Calculated properties

r²SCAN+U+rVV10 run on monoclinic Cl4InMnTl [P21/m, monoclinic] finished: unsigned on-site spin magnetic moment (Mn, w/ SOC) = 4.28 Bohr magnetons
r²SCAN run on MnAu3 [I4/mmm] finished: unsigned on-site spin magnetic moment (Mn, w/ SOC) = 4.34 Bohr magnetons